* tetragonal Al3PSb2 (space group #139): LDA density of states within about 0.2 eV of the Fermi level 0.462 states/eV per atom
* tetragonal Ba2PbMoO6 (space group #123): MACE-MPA-0 (machine-learned potential) (remark: without LO-TO splitting) highest zone-center phonon frequency 552 cm-1